First-principles data

A neutral Si-on-Pt antisite (4-fold site) in Y2MnPt3Si4 (P-4m2) (30-atom cell) was studied in mBEEF, where its density of states N(E) averaged over approximately E_F ± 0.4 eV equals 0.335 states/eV per atom, its near-E_F spin polarization equals -5.87 %, its net μ_spin per cell equals 10.72 Bohr magnetons and its maximum local spin moment equals 3.547 Bohr magnetons.

ScGa3Al2N6 (No. 3) was studied in RS-DDH, where its median optical transition energy equals 8.551 eV.

Within vdW-DF2, neutral Va_Pt (next to 12 Pt) in Pt4Ag (No. 166) (35-atom cell) is found to have a density of states N(E) averaged over approximately E_F ± 0.4 eV of 1.128 states/eV per atom.

Within hybrid DFT (HSE06), a neutral Sc-on-Cu antisite (site 3 of 3) in CaSc2Cu9 (C2/m) (36-atom cell, from the pure elements) (remark: doubtful: it includes the strain energy of another functional's geometry) is found to have a ΔE_f of 0.7 eV.

Within DFT (r2SCAN), BaSr2Pd2Cd2 (No. 15) is found to have a mean separation ⟨d⟩ between barium and its 7 closest neighbors of 3.368 Å and a mean separation ⟨d⟩ between strontium and its 7 closest neighbors of 3.404 Å.

Within PET-OMat-S (machine-learned potential), Cu_Pd in CaPd4Sn2 (No. 140) (1 in 16) is found to have an energy of substitution of 0.6 eV.

Within hybrid DFT (HSE06), a Co5NiAl6(100) slab (No. 10) (6.0 Å film) is found to have a density of states N(E) averaged over approximately E_F ± 0.2 eV of 0.392 states/eV per atom.

Within AM05, Al_Sn (4-fold site) in BaIr2Sn2 (No. 67) (1 in 12) is found to have a density of states N(E) averaged over approximately E_F ± 0.4 eV of 0.579 states/eV per atom.

Within DFT-PBEsol, a neutral B vacancy in TlCoB2O6 (R-3) (30-atom cell) is found to have a net μ_spin per cell of 3 Bohr magnetons and a maximum local spin moment of 0.559 Bohr magnetons.

Within r2SCAN+D3(BJ), a nanosheet of PtTeSe4 (No. 2) (3 layers) is found to have a hole conductivity effective mass (directional harmonic mean) of 0.477 m₀.

Bi_Sn in Ta6CoSn2 (No. 157) (1 in 6) was studied in TASK, where its density of states N(E) averaged over approximately E_F ± 0.4 eV equals 0.521 states/eV per atom.

Cd_Cu in LaCuS2 (No. 14) (12.5% Cd) was studied in hybrid DFT (HSE06), where its calculated width of the largest electronic gap close to E_F equals 1.401 eV and its calculated electronic gap between occupied and empty levels equals 0.000 eV.